Simulation summary

compound & system & functional & remark & result \\
\hline
Fm-3m Ag(110) on F-43m BeTe(110) & - & r2SCAN+rVV10 & - & closest atomic contact across the interface 2.45 angstrom; interfacial dipole energy -0.23 eV \\
CdS/HgMgSe (12.5% Hg) heterostructure, coherently strained to (001)-oriented InP & - & HSE06+SOC & - & conduction-band offset (Hg0.125Mg0.875Se minus CdS) 0.615 eV; valence-band offset (CdS minus Hg0.125Mg0.875Se) -0.076 eV; calculated E_g(CdS) 2.092 eV; calculated E_g(Hg0.125Mg0.875Se) 2.630 eV \\
cubic VTc(110)/orthorhombic Ca2SnO4(010) & - & r2SCAN+rVV10 with HSE06 band edges & this method failed a lab check: a barrier's change between two metals on one substrate & electron injection barrier 0.48 eV; hole injection barrier 4.00 eV \\
cubic Co2FeAl(110)/tetragonal CuInS2(110) interface & - & r2SCAN+rVV10 & - & closest atomic contact across the interface 2.20 angstrom; interfacial dipole energy 0.26 eV \\
P63/mmc Zn(0001) on Pnma BaBr2(001) & - & r2SCAN+rVV10 & this method failed a lab check: work of separation & ideal work of separation 0.36 J/m^2 \\
Zn0.75Mg0.25Se/ZnS0.625Te0.375 on GaAs(001) & - & HSE06+SOC & - & conduction-band offset (ZnS0.625Te0.375 minus Zn0.75Mg0.25Se) 0.122 eV; valence-band offset (Zn0.75Mg0.25Se minus ZnS0.625Te0.375) -0.635 eV; calculated E_g(Zn0.75Mg0.25Se) 2.543 eV; calculated E_g(ZnS0.625Te0.375) 2.030 eV \\
Pm-3m ScAl3(110) on P-4m2 Ga2AsP(100) [zincblende (110)] & - & r2SCAN+rVV10 & - & closest atomic contact across the interface 2.53 angstrom; interfacial dipole energy -1.48 eV \\
AlGaN (93.75% Al)/AlGaN (37.5% Al) heterostructure, coherently strained to (0001)-oriented Al0.375Ga0.625N & - & HSE06+SOC & this method failed a lab check: barrier for holes & valence-band offset (Al0.9375Ga0.0625N minus Al0.375Ga0.625N) -0.290 eV \\
cubic ScN(100)/orthorhombic AlGaN2(010) [wurtzite (10-10)] interface & - & r2SCAN+rVV10 & - & ideal work of separation 1.22 J/m^2; closest atomic contact across the interface 2.13 angstrom; interfacial dipole energy -1.16 eV \\
R-3c InF3(0001) on Pnma ScAlO3(110) & - & r2SCAN+rVV10 & - & ideal work of separation 1.74 J/m^2; closest atomic contact across the interface 1.84 angstrom; interfacial dipole energy 1.49 eV \\
GaSe(0001) (P6_3/mmc) grown on trigonal MgAl2C2(0001) & - & r2SCAN+rVV10 with HSE06 band edges & - & valence-band offset (GaSe minus MgAl2C2) -1.08 eV; conduction-band offset (GaSe minus MgAl2C2) -1.81 eV \\
amorphous SiO2/largely crystalline HfO2 with an oxide layer of 75% Al and 25% Ac & - & r2SCAN with HSE06's opening & a learned potential made the glass & calculated slab energy gap (E_c − E_v) 4.918 eV \\
C49-TiSi2(021)/Si(110):N_Si, interface site & 0.6·10¹⁴ at./cm² & r²SCAN & another sort of site lies lower; the contact is strongly strained; the reference site may not be converged; an idealized interface; this method failed its lab check & dopant segregation energy (interface minus Si bulk) -1.82 eV; segregation energy from bulk C49-TiSi2 -1.66 eV \\
TaN-ended Ta2N(−12−11) with an Ag(001) overlayer & - & r2SCAN+rVV10 & - & ideal work of separation 2.73 J/m^2; work of adhesion (limited to the metal's work of cohesion) 2.59 J/m^2; contact angle θ 0 deg; equilibrium interfacial distance d_0 2.16 angstrom \\
4H-SiC covered by Ho0.7Si0.3O1.65 & - & dielectric-dependent PBE0 & a learned potential made the glass; 4f levels left out & calculated insulator band gap 6.366 eV \\
ZrO2 with a crystalline ReTi overlayer & - & r2SCAN with HSE06 band edges & a learned potential made the glass; doubtful & hole injection barrier 3.975 eV \\